DFT results

When MoSeS (P-6m2) is calculated with r2SCAN, the crystallographic density Dx is 5.62 g/cm³, the formation energy ΔEcp relative to the most competing phases is 15 meV atom⁻¹ and the cohesive energy of the solid is 4.55 eV atom⁻¹.
We ran r2SCAN on Hf2LaN3 (P63/mmc) and found that its crystallographic density Dx is 10.94 g/cm³, its formation energy ΔEcp relative to the most competing phases is 92 meV atom⁻¹, its cohesive energy of the solid is 6.92 eV atom⁻¹ and its DOS at the Fermi level is 0.19 per eV per atom.
When V2RhScO8 (C2/m) is calculated with r2SCAN+U, the crystallographic density Dx is 4.21 g/cm³ and the formation energy ΔEcp relative to the most competing phases is 4 meV atom⁻¹.
We ran r2SCAN+rVV10 on Ni2TaSbTe2 (P21/m) and found that its crystallographic density Dx is 8.39 g/cm³, its formation energy ΔEcp relative to the most competing phases is 105 meV atom⁻¹, its cohesive energy of the solid is 4.59 eV atom⁻¹ and its DOS at the Fermi level is 0.69 per eV per atom.
We ran r2SCAN+rVV10 on Al6GaSb7 (R3) and found that its crystallographic density Dx is 4.42 g/cm³, its formation energy ΔEcp relative to the most competing phases is 1 meV atom⁻¹ and its cohesive energy of the solid is 3.45 eV atom⁻¹.
When W4In3N6 (P-6m2) is calculated with r2SCAN+rVV10, the crystallographic density Dx is 11.70 g/cm³, the formation energy ΔEcp relative to the most competing phases is 12 meV atom⁻¹, the cohesive energy of the solid is 5.87 eV atom⁻¹ and the DOS at the Fermi level is 0.24 per eV per atom.
We ran r2SCAN+rVV10 on SrNdCoSi (P4/nmm) and found that its crystallographic density Dx is 4.87 g/cm³.
When W25Re3GeAs (P4mm) is calculated with r2SCAN, the crystallographic density Dx is 18.60 g/cm³, the formation energy ΔEcp relative to the most competing phases is 48 meV atom⁻¹, the cohesive energy of the solid is 7.58 eV atom⁻¹ and the DOS at the Fermi level is 0.53 per eV per atom.
When VAl2Li2O5 (P-1) is calculated with r2SCAN+U, the crystallographic density Dx is 3.90 g/cm³ and the formation energy ΔEcp relative to the most competing phases is 42 meV atom⁻¹.
We ran r2SCAN on WAl2 (Immm) and found that its crystallographic density Dx is 8.73 g/cm³, its cohesive energy of the solid is 5.10 eV atom⁻¹ and its DOS at the Fermi level is 0.693 per eV per atom.
When IrRh5Se8 (P2/m) is calculated with r2SCAN, the crystallographic density Dx is 8.52 g/cm³, the formation energy ΔEcp relative to the most competing phases is 13 meV atom⁻¹, the cohesive energy of the solid is 4.36 eV atom⁻¹ and the DOS at the Fermi level is 0.26 per eV per atom.
We ran r2SCAN on GaNi2Co2 (I4/mmm) and found that its crystallographic density Dx is 8.94 g/cm³, its cohesive energy of the solid is 4.44 eV atom⁻¹ and its DOS at the Fermi level is 0.488 per eV per atom.
We ran r2SCAN on Cu4AcBa (C2/m) and found that its crystallographic density Dx is 7.28 g/cm³, its formation energy ΔEcp relative to the most competing phases is 36 meV atom⁻¹, its cohesive energy of the solid is 3.60 eV atom⁻¹ and its DOS at the Fermi level is 0.58 per eV per atom.
When Ti4MnO10 (I41/a) is calculated with r2SCAN+U, the crystallographic density Dx is 4.01 g/cm³ and the formation energy ΔEcp relative to the most competing phases is 26 meV atom⁻¹.
When Cu6Ge (R-3) is calculated with r2SCAN, the crystallographic density Dx is 9.03 g/cm³, the formation energy ΔEcp relative to the most competing phases is 5 meV atom⁻¹, the cohesive energy of the solid is 3.88 eV atom⁻¹ and the DOS at the Fermi level is 0.23 per eV per atom.
We ran r2SCAN on Ba2Ac6N7 (R-3m) and found that its crystallographic density Dx is 8.02 g/cm³, its formation energy ΔEcp relative to the most competing phases is 0 meV atom⁻¹, its cohesive energy of the solid is 5.07 eV atom⁻¹ and its DOS at the Fermi level is 0.13 per eV per atom.
When AgIr(SO4)2 (C2/m) is calculated with r2SCAN, the crystallographic density Dx is 5.42 g/cm³, the formation energy ΔEcp relative to the most competing phases is -4 meV atom⁻¹ and the cohesive energy of the solid is 4.30 eV atom⁻¹.
When Mo2V5Pd2N6 (P3m1) is calculated with r2SCAN+rVV10, the crystallographic density Dx is 8.28 g/cm³, the formation energy ΔEcp relative to the most competing phases is 25 meV atom⁻¹, the cohesive energy of the solid is 5.99 eV atom⁻¹ and the DOS at the Fermi level is 0.37 per eV per atom.
When Pd2Te3 (R-3c) is calculated with r2SCAN, the crystallographic density Dx is 7.93 g/cm³, the formation energy ΔEcp relative to the most competing phases is 49 meV atom⁻¹, the cohesive energy of the solid is 3.30 eV atom⁻¹ and the DOS at the Fermi level is 0.49 per eV per atom.
When Al4Pd2Ni13Ta (C2/m) is calculated with r2SCAN, the crystallographic density Dx is 9.01 g/cm³, the formation energy ΔEcp relative to the most competing phases is 33 meV atom⁻¹, the cohesive energy of the solid is 4.98 eV atom⁻¹ and the DOS at the Fermi level is 0.70 per eV per atom.
We ran r2SCAN on Ni3Co (P63/mmc) and found that its crystallographic density Dx is 9.21 g/cm³, its formation energy ΔEcp relative to the most competing phases is 37 meV atom⁻¹, its cohesive energy of the solid is 4.65 eV atom⁻¹ and its DOS at the Fermi level is 1.29 per eV per atom.
We ran r2SCAN on CdMgAgTlSe4 (Pc) and found that its crystallographic density Dx is 5.59 g/cm³, its formation energy ΔEcp relative to the most competing phases is 16 meV atom⁻¹ and its cohesive energy of the solid is 2.90 eV atom⁻¹.
When Ac2Pb2O7 (P21) is calculated with r2SCAN+rVV10, the crystallographic density Dx is 9.42 g/cm³, the formation energy ΔEcp relative to the most competing phases is 55 meV atom⁻¹ and the cohesive energy of the solid is 5.39 eV atom⁻¹.
When Sr3La3Zn2RuO12 (Cm) is calculated with r2SCAN, the crystallographic density Dx is 6.28 g/cm³, the formation energy ΔEcp relative to the most competing phases is 18 meV atom⁻¹ and the cohesive energy of the solid is 5.61 eV atom⁻¹.
We ran r2SCAN on Ga3Ag5Te8 (P-4) and found that its crystallographic density Dx is 5.97 g/cm³, its formation energy ΔEcp relative to the most competing phases is 38 meV atom⁻¹, its cohesive energy of the solid is 2.80 eV atom⁻¹ and its DOS at the Fermi level is 0.45 per eV per atom.
We ran r2SCAN on ordered Sr3Ge0.75Si0.25O2 (P42/nmc) and found that its crystallographic density Dx is 4.55 g/cm³, its formation energy ΔEcp relative to the most competing phases is 33 meV atom⁻¹ and its cohesive energy of the solid is 4.70 eV atom⁻¹.
We ran r2SCAN+rVV10 on RbScOCN2 (P4/nmm) and found that its crystallographic density Dx is 2.91 g/cm³, its formation energy ΔEcp relative to the most competing phases is 88 meV atom⁻¹ and its cohesive energy of the solid is 5.73 eV atom⁻¹.
When KBa8Cu3As7O32S (P1) is calculated with r2SCAN+U, the crystallographic density Dx is 4.39 g/cm³.
When CoV3O9 (C2/c) is calculated with r2SCAN, the crystallographic density Dx is 3.23 g/cm³, the formation energy ΔEcp relative to the most competing phases is 30 meV atom⁻¹ and the cohesive energy of the solid is 5.63 eV atom⁻¹.
When Zn15Sn8RuO32 (C2/m) is calculated with r2SCANh, the crystallographic density Dx is 6.54 g/cm³ and the formation energy ΔEcp relative to the most competing phases is 39 meV atom⁻¹.
We ran r2SCAN on Sr2Hf3O8 (C2/m) and found that its crystallographic density Dx is 7.07 g/cm³ and its cohesive energy of the solid is 7.11 eV atom⁻¹.
We ran r2SCAN on FeMnYO4 (C2/m) and found that its crystallographic density Dx is 4.97 g/cm³ and its cohesive energy of the solid is 5.89 eV atom⁻¹.